Computed values

Within HISS, a (100)-cut slab of Fe-Pt-Ni compound Fe₂Pt₂Ni₅ (thickness ≈ 12 Å, indices referred to the ordered cell) is found to have a calculated Eg of 0.0 eV.

A neutral vacant Y site in Mg-Y-Zn compound Mg₃YZn₃ (space group P6₃/m, hexagonal) (28-atom supercell) was studied in HSE06, where its DOS within ~0.4 eV of EF equals 0.382 states/eV per atom.

Within PBEsol, a neutral vacant Ti site (site 2 of 4) in ZrTi₇N₈ (zirconium titanium nitride) (space group Cmmm, orthorhombic) (vs. pure elements, 32 atoms/cell) is found to have a defect formation energy of 4.2 eV.

A neutral As-on-S antisite in Y8GeAs4S3 (space group R-3m) (32-atom cell, from the pure elements) was studied in PBEsol, where its defect formation energy equals 1.3 eV.

An Au-on-Cu substitution in Ba-Cu-Sn compound BaCuSn (space group P6₃/mmc, hexagonal) (1/8 substitution) was studied in r2SCAN+rVV10, where its ΔE_sub equals -1.0 eV.

Within r²SCAN, a neutral Al vacancy (site 4 of 5) in Mo2NiAl9 (space group P1) (36-atom cell, from the pure elements) is found to have a defect formation energy of 1.8 eV.

ZrTiTaGe₂ (zirconium titanium tantalum germanide) (space group Cmmm, orthorhombic) was studied in PBEsol, where its bulk modulus B equals 161 GPa.

A neutral vacant N site (site 7 of 8) in SnGeSi₄N₈ (space group Pm, monoclinic) (28-atom supercell) was studied in PBEsol (remark: doubtful), where its net spin magnetic moment per cell equals 0.500 μB and its maximum local spin moment equals 0.103 μB.

the Fe-Ru-Co-Ni compound FeRu₄Co₄Ni (space group P4/m, tetragonal) was studied in PBEsol (remark: doubtful: the cell and its end members may not have kept one structure), where its excess enthalpy over a mechanical mixture of P4/m Fe₅Co₄Ni and P4/m Ru₅Co₄Ni equals 89.13 meV atom⁻¹.

Within PBEsol, a neutral vacant Pt site in Rh-Pt compound Rh₂Pt (space group Pnma, orthorhombic) (24-atom supercell) is found to have a DOS within ~0.4 eV of EF of 1.527 states/eV per atom.

A (010) film of SrSn2Se3 (about 11 Å thick (on the ordered crystal's own axes)) was studied in r²SCAN (remark: doubtful: this method may have relaxed the cell to another structure than the given one), where its calculated Eg equals 1.3 eV.

MgBe₂Se₃ (magnesium beryllium selenide) (space group Cc, monoclinic) was studied in revTPSS (remark: doubtful: it includes the strain energy of another functional's geometry), where its formation energy equals -0.9 eV per atom.